Computed values

actinium oxide (P-3m1) was studied in DFT (r2SCAN) (remark: without LO-TO splitting), where its highest phonon wavenumber at q = 0 (without LO–TO splitting) equals 420 1/cm.